Task: estimate the PBE0 result for monoclinic TiGaAcSrO₆ in P2₁/m.
Answer: εs 38

Task: estimate the PBEsol, with HSE06's band energies result for tetragonal VBO₄ in I4̄ (carriers: holes).
Answer: hole mobility μh along the most favorable axis, calculated with full matrix elements 7 cm²/Vs, hole mobility perpendicular to the c axis in a tetragonal, trigonal or hexagonal crystal 7 cm²/Vs, mobility of holes in the c direction for tetragonal, trigonal or hexagonal symmetry 5 cm²/Vs, weighted hole mobility μ(m*_DOS/me)^(3/2) 100 cm²/Vs, hole transport relaxation time τh 12 fs and thermopower magnitude at a hole density of 10¹⁸ cm⁻³ from the same model 680 uV/K

Experimentally, KMg3AlSi3O12H2 (phlogopite, C2/m) has a bulk modulus of 58.5 GPa.
Task: estimate the DFT-r2SCAN result for triclinic KMg₃AlSi₃O₁₂H₂ in P1.
Answer: bulk modulus B 52 GPa

Task: estimate the DFT-HSE06 result for tetragonal Y₃Si₆N₁₁ in P4bm.
Answer: theoretical minimum vertical gap between the valence and conduction bands 4.34 eV

Q: What does strained cells' stresses (r2SCAN+rVV10) give for rhombohedral Tl₃GeTe₃ in R3̄ (temperature: 600, bands: hse06, carriers: holes, doping: 19)?
A: The longitudinal elastic stiffness given to AMSET is 29 GPa.

Task: estimate the DFT-r2SCAN result for hexagonal Ge₉O₃N₁₀ in P6₃/m.
Answer: atomic volume 15 Å³/atom

Q: What does DFT-HSE06 give for hexagonal beryllium selenide in P6₃mc?
A: The atomic volume is 17 Å³/atom.

Task: estimate the DFT-r2SCAN result for Mn2TiO6 in P42/mnm.
Answer: αV/3 at 300 K (r2SCAN, full QHA) 5.4 ppm/K, degree of cancellation of the positive thermal expansivity contribution by negative-γ phonon modes at T = 300 K (r2SCAN meta-GGA) 3 % and ratio of lattice thermal conductivity to coefficient of linear thermal expansion at 300 K (r2SCAN) 3.79 MW/m